First-principles data

amorphous HfO2 with 6.7 OH groups/nm², Hf atom (bonded to 4 I, and to 2 O of the surface) of intact adsorbed HfI4, coverage 0.84 per nm² by PBEsol ΔSCF on r2SCAN+rVV10 geometries (remark: not checked against measurements; one small patch, and a learned potential made the glass; less sure for a transition metal in a compound) → core-level Hf 4f7/2 binding-energy shift (relative to Hf bonded to 4 I in gaseous HfI4) -1.98 eV